Relaxed structures from a DFT study of atomic H adsorbed on Ni-terminated δ-Ni2Si(100) (axes b < a < c) precovered with 8.6 SiCl per nm²

They can include metastable forms and reference structures, such as a clean host or a free molecule. Learned potentials proposed many of the starting structures, and made any amorphous part.

A slab (Cl9HNi48Si33), relaxed in rev-vdW-DF2 with the first 32 atoms held:
91
Lattice="10.2355 0 0 -0.551 10.2207 0 0 0 25" pbc="T T F"
Ni 0.311 1.679 6
Ni 7.85 4.234 6
Ni 5.154 6.789 6
Ni 2.457 9.344 6
Ni 4.737 0.949 6.646
Ni 2.041 3.504 6.646
Ni 9.58 6.059 6.646
Ni 6.883 8.614 6.646
Si 9.008 0.055 6.872
Si 6.311 2.61 6.872
Si 3.615 5.165 6.872
Si 0.918 7.72 6.872
Si 2.542 1.332 7.232
Si -0.155 3.887 7.232
Si 7.384 6.443 7.232
Si 4.687 8.998 7.232
Ni 8.507 2.226 7.459
Ni 5.81 4.782 7.459
Ni 3.114 7.337 7.459
Ni 0.417 9.892 7.459
Ni 6.777 0.401 8.104
Ni 4.081 2.956 8.104
Ni 1.384 5.511 8.104
Ni 8.923 8.067 8.104
Ni 0.762 2.154 8.508
Ni 8.3 4.709 8.508
Ni 5.604 7.264 8.508
Ni 2.907 9.819 8.508
Ni 9.268 0.329 9.154
Ni 6.571 2.884 9.154
Ni 3.874 5.439 9.154
Ni 1.178 7.994 9.154
Si 4.991 1.211 9.348
Si 2.29 3.772 9.327
Si 9.832 6.325 9.348
Si 7.144 8.886 9.399
Si 6.095 5.061 9.69
Si 3.37 7.633 9.686
Si 0.686 10.163 9.721
Si 8.764 2.5 9.75
Ni 2.801 1.61 9.949
Ni 0.103 4.162 9.963
Ni 7.657 6.728 9.986
Ni 4.952 9.272 9.976
Ni 7.255 0.816 10.63
Ni 4.511 3.478 10.589
Ni 1.876 5.973 10.599
Ni 9.346 8.596 10.666
Ni 5.1 6.742 10.908
Ni 0.31 1.633 11.04
Ni 7.881 4.326 11.029
Ni 2.531 9.383 11.025
Ni 1.991 3.461 11.646
Ni 4.781 0.996 11.702
Si 6.368 2.693 11.668
Ni 9.633 6.107 11.693
Si 1.005 7.791 11.698
Ni 6.801 8.52 11.713
Si 3.582 5.136 11.911
Si 9.02 0.055 12.031
Si 2.534 1.297 12.218
Si 10.02 3.836 12.252
Si 7.473 6.385 12.277
Si 4.625 9.079 12.269
Ni 8.476 2.227 12.387
Ni 5.791 4.828 12.547
Ni 3.15 7.328 12.571
Ni 0.45 9.872 12.56
Ni 4.045 2.955 13.069
Ni 1.374 5.451 13.075
Ni 6.921 0.297 13.227
Si 5.241 6.886 13.242
Ni 8.801 8.206 13.256
H 1.778 0.51 13.615
Si 5.076 1.217 14.077
Si 2.264 3.724 14.06
Si 9.793 6.347 14.06
Si 7.545 2.217 14.407
Si 5.681 3.686 14.49
Si 2.03 7.081 14.515
Si 0.384 8.775 14.52
Si 7.287 9.077 14.682
Cl 5.734 7.404 15.289
Cl 4.185 0.296 15.702
Cl 8.915 5.444 15.696
Cl 1.493 2.877 15.761
Cl 8.384 2.188 16.294
Cl 5.239 4.228 16.443
Cl 0.387 9.633 16.394
Cl 2.608 6.64 16.459
Cl 7.467 9.291 16.756

A slab (Cl9HNi48Si33), relaxed in rev-vdW-DF2 with the first 32 atoms held:
91
Lattice="10.2355 0 0 -0.551 10.2207 0 0 0 25" pbc="T T F"
Ni 0.311 1.679 6
Ni 7.85 4.234 6
Ni 5.154 6.789 6
Ni 2.457 9.344 6
Ni 4.737 0.949 6.646
Ni 2.041 3.504 6.646
Ni 9.58 6.059 6.646
Ni 6.883 8.614 6.646
Si 9.008 0.055 6.872
Si 6.311 2.61 6.872
Si 3.615 5.165 6.872
Si 0.918 7.72 6.872
Si 2.542 1.332 7.232
Si -0.155 3.887 7.232
Si 7.384 6.443 7.232
Si 4.687 8.998 7.232
Ni 8.507 2.226 7.459
Ni 5.81 4.782 7.459
Ni 3.114 7.337 7.459
Ni 0.417 9.892 7.459
Ni 6.777 0.401 8.104
Ni 4.081 2.956 8.104
Ni 1.384 5.511 8.104
Ni 8.923 8.067 8.104
Ni 0.762 2.154 8.508
Ni 8.3 4.709 8.508
Ni 5.604 7.264 8.508
Ni 2.907 9.819 8.508
Ni 9.268 0.329 9.154
Ni 6.571 2.884 9.154
Ni 3.874 5.439 9.154
Ni 1.178 7.994 9.154
Si 4.987 1.209 9.348
Si 9.828 6.321 9.341
Si 7.136 8.88 9.338
Si 2.293 3.772 9.393
Si 8.761 2.526 9.693
Si 6.08 5.057 9.734
Si 3.371 7.623 9.737
Si 0.703 10.166 9.689
Ni 2.807 1.613 9.982
Ni 0.106 4.165 9.983
Ni 7.645 6.719 9.973
Ni 4.954 9.27 9.974
Ni 7.279 0.859 10.599
Ni 4.5 3.456 10.625
Ni 1.858 5.952 10.612
Ni 9.354 8.593 10.598
Ni 0.256 1.62 10.898
Ni 7.939 4.294 11.041
Ni 5.151 6.801 11.037
Ni 2.508 9.45 11.027
Ni 4.811 1.018 11.695
Si 6.413 2.693 11.677
Ni 1.924 3.374 11.718
Ni 9.678 6.13 11.692
Si 0.998 7.833 11.666
Ni 6.861 8.578 11.659
Si 8.99 0.033 11.93
Si 3.558 5.109 11.927
Si 2.659 1.271 12.285
Si -0.216 3.993 12.286
Si 7.44 6.384 12.261
Si 4.635 9.005 12.267
Ni 5.816 4.816 12.413
Ni 3.108 7.343 12.382
Ni 8.568 2.226 12.551
Ni 0.415 9.947 12.55
H 5.061 6.243 12.657
Ni 6.792 0.374 13.082
Ni 8.903 8.066 13.085
Si 0.437 1.804 13.224
Ni 3.983 3.124 13.23
Ni 1.574 5.41 13.234
Si 4.999 1.323 14.079
Si -0.277 6.332 14.085
Si 7.123 8.859 14.065
Si 5.868 3.833 14.422
Si 2.181 7.335 14.409
Si 7.438 2.051 14.493
Si 0.312 8.804 14.491
Si 2.497 3.97 14.69
Cl 0.924 2.313 15.28
Cl 4.131 0.414 15.722
Cl 9.091 5.42 15.725
Cl 6.36 8.052 15.784
Cl 5.817 4.653 16.317
Cl 3.009 7.329 16.301
Cl 8.019 1.633 16.439
Cl -0.128 9.361 16.439
Cl 2.689 4.178 16.759

A slab (Cl9HNi48Si33), relaxed in rev-vdW-DF2 with the first 32 atoms held:
91
Lattice="10.2355 0 0 -0.551 10.2207 0 0 0 25" pbc="T T F"
Ni 0.311 1.679 6
Ni 7.85 4.234 6
Ni 5.154 6.789 6
Ni 2.457 9.344 6
Ni 4.737 0.949 6.646
Ni 2.041 3.504 6.646
Ni 9.58 6.059 6.646
Ni 6.883 8.614 6.646
Si 9.008 0.055 6.872
Si 6.311 2.61 6.872
Si 3.615 5.165 6.872
Si 0.918 7.72 6.872
Si 2.542 1.332 7.232
Si -0.155 3.887 7.232
Si 7.384 6.443 7.232
Si 4.687 8.998 7.232
Ni 8.507 2.226 7.459
Ni 5.81 4.782 7.459
Ni 3.114 7.337 7.459
Ni 0.417 9.892 7.459
Ni 6.777 0.401 8.104
Ni 4.081 2.956 8.104
Ni 1.384 5.511 8.104
Ni 8.923 8.067 8.104
Ni 0.762 2.154 8.508
Ni 8.3 4.709 8.508
Ni 5.604 7.264 8.508
Ni 2.907 9.819 8.508
Ni 9.268 0.329 9.154
Ni 6.571 2.884 9.154
Ni 3.874 5.439 9.154
Ni 1.178 7.994 9.154
Si 4.989 1.204 9.338
Si 2.279 3.762 9.29
Si 9.825 6.323 9.347
Si 7.147 8.881 9.325
Si 6.079 5.088 9.7
Si 3.367 7.608 9.712
Si 0.686 10.167 9.694
Si 8.747 2.486 9.761
Ni 2.792 1.616 9.939
Ni 0.076 4.14 9.944
Ni 7.664 6.727 9.982
Ni 4.943 9.252 9.961
Ni 1.794 5.932 10.53
Ni 7.246 0.821 10.61
Ni 4.529 3.457 10.559
Ni 9.429 8.578 10.672
Ni 0.289 1.593 11.035
Ni 7.836 4.324 11.043
Ni 2.509 9.42 10.998
Ni 5.148 6.828 11.074
Ni 1.963 3.413 11.605
Ni 6.931 8.608 11.584
Ni 4.803 0.949 11.672
Si 6.331 2.719 11.701
Si 3.525 5.132 11.721
Ni 9.604 6.102 11.694
Si 1.126 7.715 11.728
Si 9.079 0.047 12.059
Si 2.554 1.275 12.212
Si 9.971 3.796 12.224
Si 4.696 9.01 12.229
Si 7.381 6.413 12.274
Ni 8.431 2.203 12.376
Ni 5.642 4.944 12.595
Ni 0.517 9.818 12.591
Ni 4.091 2.906 13.021
Ni 1.364 5.369 12.979
Ni 6.927 0.245 13.179
Ni 8.796 8.132 13.198
Si 4.348 6.877 13.367
Ni 2.631 8.532 13.373
H 1.569 0.75 13.539
Si 5.104 1.186 14.034
Si 2.28 3.65 13.975
Si 9.83 6.306 14.047
Si 7.523 2.165 14.407
Si 5.701 3.701 14.48
Si 0.47 8.605 14.484
Si 2.099 6.719 14.572
Si 7.197 8.919 14.55
Cl 5.601 7.331 15.156
Cl 4.1 0.14 15.539
Cl 1.443 2.809 15.652
Cl 8.942 5.366 15.657
Cl 8.339 2.065 16.303
Cl 0.465 9.396 16.387
Cl 5.213 4.132 16.457
Cl 2.432 6.334 16.577
Cl 7.481 9.103 16.608

A slab (Cl9Ni48Si33), relaxed in rev-vdW-DF2 with the first 32 atoms held:
90
Lattice="10.2355 0 0 -0.551 10.2207 0 0 0 25" pbc="T T F"
Ni 0.311 1.679 6
Ni 7.85 4.234 6
Ni 5.154 6.789 6
Ni 2.457 9.344 6
Ni 4.737 0.949 6.646
Ni 2.041 3.504 6.646
Ni 9.58 6.059 6.646
Ni 6.883 8.614 6.646
Si 9.008 0.055 6.872
Si 6.311 2.61 6.872
Si 3.615 5.165 6.872
Si 0.918 7.72 6.872
Si 2.542 1.332 7.232
Si -0.155 3.887 7.232
Si 7.384 6.443 7.232
Si 4.687 8.998 7.232
Ni 8.507 2.226 7.459
Ni 5.81 4.782 7.459
Ni 3.114 7.337 7.459
Ni 0.417 9.892 7.459
Ni 6.777 0.401 8.104
Ni 4.081 2.956 8.104
Ni 1.384 5.511 8.104
Ni 8.923 8.067 8.104
Ni 0.762 2.154 8.508
Ni 8.3 4.709 8.508
Ni 5.604 7.264 8.508
Ni 2.907 9.819 8.508
Ni 9.268 0.329 9.154
Ni 6.571 2.884 9.154
Ni 3.874 5.439 9.154
Ni 1.178 7.994 9.154
Si 4.986 1.213 9.35
Si 2.29 3.767 9.337
Si 9.83 6.321 9.35
Si 7.139 8.885 9.392
Si 8.763 2.507 9.747
Si 6.092 5.055 9.69
Si 3.371 7.633 9.69
Si 0.683 10.163 9.747
Ni 2.801 1.607 9.969
Ni 0.106 4.161 9.969
Ni 7.648 6.721 9.977
Ni 4.951 9.276 9.977
Ni 7.25 0.827 10.622
Ni 4.51 3.48 10.594
Ni 1.884 5.968 10.594
Ni 9.323 8.562 10.623
Ni 5.11 6.743 10.9
Ni 0.316 1.684 11.037
Ni 7.89 4.339 11.029
Ni 2.56 9.39 11.028
Ni 4.788 1.016 11.699
Si 6.376 2.708 11.667
Ni 2.009 3.47 11.656
Ni 9.645 6.114 11.699
Si 1.013 7.79 11.667
Ni 6.799 8.526 11.709
Si 3.593 5.142 11.919
Si 9.019 0.067 11.981
Si 2.519 1.28 12.265
Si -0.205 3.861 12.266
Si 7.492 6.399 12.276
Si 4.638 9.103 12.275
Ni 8.485 2.242 12.377
Ni 0.434 9.871 12.376
Ni 5.803 4.841 12.547
Ni 3.174 7.334 12.547
Ni 4.049 2.961 13.08
Ni 1.391 5.48 13.08
Ni 6.95 0.309 13.228
Si 5.27 6.912 13.231
Ni 8.822 8.234 13.228
Si 5.097 1.222 14.077
Si 2.281 3.757 14.076
Si 9.834 6.432 14.077
Si 7.559 2.234 14.401
Si 0.476 8.947 14.4
Si 5.688 3.7 14.489
Si 2.04 7.157 14.489
Si 7.331 9.087 14.679
Cl 5.765 7.433 15.282
Cl 4.241 0.313 15.724
Cl 8.971 5.528 15.723
Cl 1.538 2.975 15.815
Cl 8.403 2.228 16.286
Cl 0.424 9.79 16.285
Cl 5.252 4.26 16.437
Cl 2.622 6.754 16.437
Cl 7.533 9.299 16.748
